First-principles data

monoclinic Ge₂HfN₈Si₃ (Cc, no. 9) by r²SCAN → lowest optical-branch frequency at the BZ center (negative for an imaginary mode) 94.05 cm-1, direction-averaged optical dielectric constant 4.637, orientationally averaged refractive index in the long-wavelength limit 2.153
RuCoAg2Al6 (P3m1) by SevenNet-0 (machine-learned potential) → lowest optical-branch frequency at the BZ center (negative for an imaginary mode) 56.85 cm-1
triclinic C₇H₁₀N₂O₂ (P1̄, no. 2), at 6 GPa by PET-MAD-S 1.6+D3(BJ) (machine-learned potential) → lowest optical-branch frequency at the BZ center (negative for an imaginary mode) 103.7 cm-1
Cu2SnS3 (P-3m1) by PET-MAD-S 1.6 (machine-learned potential) → lowest optical-branch frequency at the BZ center (negative for an imaginary mode) -67.23 cm-1
tetragonal Al₂FeMn (P4/mmm, no. 123) by r²SCAN (remark: doubtful: it relaxed to a cell whose proportions differ from the given one's by over 8%) → lowest optical-branch frequency at the BZ center (negative for an imaginary mode) 183.0 cm-1
monoclinic C₉H₉ClO₃ (P2₁, no. 4) by r²SCAN+D3(BJ) → lowest optical-branch frequency at the BZ center (negative for an imaginary mode) 20.36 cm-1
monoclinic Ag₂AuIn₄ (C2/m, no. 12) by r²SCAN → lowest optical-branch frequency at the BZ center (negative for an imaginary mode) 43.75 cm-1
rhombohedral AsLaO₃ (R3m, no. 160) by r²SCAN+D3(BJ) (remark: doubtful: it relaxed to a cell whose proportions differ from the given one's by over 8%) → lowest optical-branch frequency at the BZ center (negative for an imaginary mode) 120.8 cm-1, direction-averaged optical dielectric constant 3.337, orientationally averaged refractive index in the long-wavelength limit 1.827, refractive index difference n_e − n_o -0.083